* amorphous TiO2 with 4.1 OH per nm², tetrakis(dimethylamido)titanium adsorbed on a full inhibitor layer of acetic acid (bound by AcOH + OH* → C2H3O2* + H2O; 4.1 per nm²), less one molecule per cell,, 1.46 nm² cell: r²SCAN+rVV10 (remark: one patch of a glass that a learned potential made) closest approach of the molecule's H to any surface O atom 2.42 Å, z(Ti, precursor) − z(top heavy atom, undisturbed layer) 1.9 Å, net Bader charge of the adsorbed molecule 0.02 e
* amorphous InGaZnO4 with 6.9 OH per nm², bis(ethylcyclopentadienyl)ruthenium adsorbed on a full inhibitor layer of (dimethylamino)trimethylsilane (bound by SiMe3(NMe2) + H* → SiC3H9* + C2H7N; 3.4 per nm²), less one molecule per cell,, 1.16 nm² cell: r²SCAN+rVV10 (remark: one patch of a glass that a learned potential made; the slab has a lower form) closest approach of the molecule's H to any surface O atom 2.51 Å, z(Ru, precursor) − z(top heavy atom, undisturbed layer) 1.6 Å, net Bader charge of the adsorbed molecule 0.00 e
* wurtzite CoO(0001) with 5.7 bridging OH per nm² (a model of cobalt's native oxide), bis(ethylcyclopentadienyl)ruthenium adsorbed on a full inhibitor layer of acetylacetone (enol) (bound by Hacac + OH* → C5H7O2* + H2O; 2.8 per nm²), less one molecule per cell,, 1.40 nm² cell: r²SCAN+rVV10 closest approach of the molecule's H to any surface O atom 2.11 Å, z(Ru, precursor) − z(top heavy atom, undisturbed layer) 1.2 Å, net Bader charge of the adsorbed molecule 0.00 e
* a-SiO2 with an OH site density of 4.1 sites/nm², bis(ethylbenzene)molybdenum adsorbed on a full inhibitor layer of acetic acid (bound by AcOH + OH* → C2H3O2* + H2O; 3.4 per nm²), less one molecule per cell,, 1.45 nm² cell: r²SCAN+rVV10 (remark: a structure isn't fully relaxed; one patch of a glass that a learned potential made; the slab has a lower form) closest approach of the molecule's H to any surface O atom 2.43 Å, z(Mo, precursor) − z(top heavy atom, undisturbed layer) 0.3 Å, net Bader charge of the adsorbed molecule 0.03 e
* surface product of (t-BuN)2Mo(NMe2)2 + O-H* → O-Mo(N-t-Bu)2(NMe2)* + NHMe2 on a-Al2O3 with 7.2 OH sites per square nanometer, H2 adsorbed, 2.22 nm² cell: r²SCAN+rVV10 (remark: one patch of a glass that a learned potential made; the precursor's own reaction is doubtful; the slab has a lower form) closest approach of the molecule's H to any surface O atom 2.41 Å, net Bader charge of the adsorbed molecule -0.01 e
* β-Si3N4(0001) with 6.0 OH and 6.0 NH per nm², carrying the product of O-H* + Ru(tmm)(CO)3 → O-Ru(CO)3(tmm·H)*, H2 adsorbed, 1.50 nm² cell: r²SCAN+rVV10 (remark: the slab has a lower form) closest approach of the molecule's H to any surface O atom 2.65 Å, net Bader charge of the adsorbed molecule 0.00 e
* hydroxylated ZrO2(-111) in the monoclinic phase, with 4.5 bridging OH/nm², H2O adsorbed on a full inhibitor layer of butylphosphonic acid (bound by BuPO3H2 + OH* → PC4H10O3* + H2O; 4.5 per nm²), 1.33 nm² cell: r²SCAN+rVV10 (remark: the reference surface relaxed to a lower form) closest approach of the molecule's H to any surface O atom 2.05 Å, net Bader charge of the adsorbed molecule -0.01 e
* a-HfO2 with an OH site density of 6.7 sites/nm², (cyclopentadienyl)tris(dimethylamido)hafnium adsorbed on a full inhibitor layer of 3-hexyne (bound by hexyne + H* → C6H11*; 2.5 per nm²), less one molecule per cell,, 1.19 nm² cell: r²SCAN+rVV10 (remark: one patch of a glass that a learned potential made) closest approach of the molecule's H to any surface O atom 2.16 Å, z(Hf, precursor) − z(top heavy atom, undisturbed layer) 0.2 Å, net Bader charge of the adsorbed molecule 0.02 e